DFT-LDA gives ZrTaTi2Si4 (#65) a density of states within about 0.2 eV of the Fermi level of 0.576 states/eV per atom. rev-vdW-DF2 predicts that rock-salt ZrN (Fm-3m) (-2.4% uniaxial strain along [110]) has a density of states within about 0.2 eV of the Fermi level of 0.323 states/eV per atom, a mean Fermi velocity of 10.22 10⁵ m/s, an energy relative to the unstrained cell of 7.170 meV/atom and a uniaxial stress, positive in tension of -8.236 GPa. DFT (PBE) predicts that Hf2Ge (#140) ((001) in-plane biaxial strain of +2%, no out-of-plane cell relaxation) has a density of states within about 0.2 eV of the Fermi level of 0.408 states/eV per atom and a mean in-plane stress, positive in tension of 5.894 GPa. WC predicts that Zr2TiPtSi4 (#6) has a density of states within about 0.2 eV of the Fermi level of 0.483 states/eV per atom. DFT (PBEsol) predicts that CoNi3Al4 (#123) (pressurized to 6 GPa) has a density of states within about 0.2 eV of the Fermi level of 0.457 states/eV per atom. DFT-LDA gives Zr2TaNbN4 (Pmm2) (+2% biaxial strain in the (001) plane) a density of states within about 0.2 eV of the Fermi level of 0.336 states/eV per atom. r2SCAN meta-GGA predicts that Y2AlCoO6 (#187) (remark: not the ground state) has a density of states within about 0.2 eV of the Fermi level of 0.314 states/eV per atom, a spin polarisation near the Fermi level of -99.90 % and a largest spin moment on one atom of 2.850 μB. DFT (PBE) gives HfWO5 (#38) (remark: doubtful) a density of states within about 0.2 eV of the Fermi level of 0.090 states/eV per atom.